Simulation summary

Calculations on Li2PmErSe4 (P2/m) with DFT (r2SCAN) (remark: 4f levels left out) yield a calculated least direct gap of 1.86 eV.
With DFT (r2SCAN), we obtain for rubidium cadmium zinc fluoride (Rb3CdZn2F9) (#164) a calculated least direct gap of 4.67 eV.
With hybrid DFT (HSE06), we obtain for lanthanum bismuth tin oxide (LaBiSnO6) (#163) a calculated least direct gap of 3.74 eV, a calculated band gap with spin-orbit coupling of 3.64 eV and a calculated least direct gap with spin-orbit coupling of 3.73 eV.
With hybrid DFT (HSE06), we obtain for zinc cobalt tin oxide (ZnCoSnO4) (#74) a calculated least direct gap of 2.31 eV and a calculated band gap with spin-orbit coupling of 2.31 eV.
With hybrid DFT (HSE06), we obtain for C4H7N3O4S (P21/c) a calculated least direct gap of 4.18 eV and a calculated band gap with spin-orbit coupling of 4.05 eV.
Calculations on C10H4Br4N2 (#2) with hybrid DFT (HSE06) yield a calculated least direct gap of 4.64 eV and a calculated band gap with spin-orbit coupling of 4.50 eV.
Calculations on CaTeO4 (Pbcn) with hybrid DFT (HSE06) yield a calculated least direct gap of 4.35 eV, a calculated band gap with spin-orbit coupling of 4.36 eV and a calculated least direct gap with spin-orbit coupling of 4.36 eV.
With hybrid DFT (HSE06), we obtain for calcium indium sulfide (Ca2InS4) (#2) a calculated least direct gap of 2.71 eV and a calculated band gap with spin-orbit coupling of 2.71 eV.
Calculations on C10H16Ag2Br4N4 (P21/c) with hybrid DFT (HSE06) yield a calculated least direct gap of 4.16 eV and a calculated band gap with spin-orbit coupling of 4.13 eV.
Calculations on C18H20N2O6S2 (#5) with hybrid DFT (HSE06) yield a calculated least direct gap of 4.17 eV and a calculated band gap with spin-orbit coupling of 4.16 eV.
Calculations on potassium manganese tin bromide (KMn2SnBr8) (#147) with hybrid DFT (HSE06) yield a calculated least direct gap of 1.41 eV and a calculated band gap with spin-orbit coupling of 0.58 eV.
With hybrid DFT (HSE06), we obtain for Hg4OF6 (#186) a calculated least direct gap of 1.79 eV, a calculated band gap with spin-orbit coupling of 1.65 eV and a calculated least direct gap with spin-orbit coupling of 1.65 eV.
Calculations on RbLuPo2 (#166) with r2SCAN+rVV10 yield a calculated least direct gap of 1.85 eV and a calculated band gap with spin-orbit coupling of 0.61 eV.
Calculations on ordered CdSiAs0.5P1.5 (#5) with GW (G₀W₀@r2SCAN) yield a calculated least direct gap of 2.03 eV, a quasiparticle weight at valence top of 0.77, a quasiparticle weight at conduction bottom of 0.80, a calculated band gap with spin-orbit coupling of 2.02 eV and a calculated least direct gap with spin-orbit coupling of 2.02 eV.
With hybrid DFT (HSE06), we obtain for cesium sodium neptunium fluoride (CsNa2NpF6) (#146) a calculated least direct gap of 3.33 eV.
When SnTe (NaCl type, Fm-3m) is measured, the band gap is 0.3 eV and the band gap is 0.18 eV (300 K). Calculations on tin telluride (SnTe) (#62) with hybrid DFT (HSE06) yield a calculated least direct gap of 0.94 eV, a calculated band gap with spin-orbit coupling of 0.37 eV and a calculated least direct gap with spin-orbit coupling of 0.81 eV.
Calculations on lithium protactinium bromide (Li2PaBr6) (#163) with hybrid DFT (HSE06) yield a calculated least direct gap of 3.32 eV.
With hybrid DFT (HSE06), we obtain for RbScHBP2O9 (#2) a calculated least direct gap of 7.08 eV and a calculated band gap with spin-orbit coupling of 7.06 eV.
With hybrid DFT (HSE06), we obtain for ordered Cs0.5Rb0.5RuO4 (#12) a calculated least direct gap of 1.57 eV.
With r2SCAN+U, we obtain for Lu2Co(SO4)2(TeO3)2 (#2) a calculated least direct gap of 3.72 eV and a calculated band gap with spin-orbit coupling of 3.58 eV.
With GW (G₀W₀@r2SCAN), we obtain for half-Heusler ScPtSb (F-43m) a calculated least direct gap of 1.02 eV, a quasiparticle weight at valence top of 0.76, a quasiparticle weight at conduction bottom of 0.75, a calculated band gap with spin-orbit coupling of 0.63 eV and a calculated least direct gap with spin-orbit coupling of 0.84 eV.
With r2SCAN+rVV10, we obtain for francium yttrium telluride (FrYTe2) (#166) a calculated least direct gap of 2.02 eV, a calculated band gap with spin-orbit coupling of 1.28 eV and a calculated least direct gap with spin-orbit coupling of 1.75 eV.
With hybrid DFT (HSE06), we obtain for strontium chromium oxide (SrCr2O7) (#137) a calculated least direct gap of 3.95 eV and a calculated band gap with spin-orbit coupling of 3.92 eV.
As measured, SnSe (Pnma) has a smallest direct gap of 1.3 eV (bulk). As measured, SnSe (phase not stated) has a band gap of 0.9 eV (indirect, bulk). With r2SCAN+rVV10, we obtain for tin selenide (SnSe) (#11) a calculated least direct gap of 0.87 eV and a calculated band gap with spin-orbit coupling of 0.36 eV.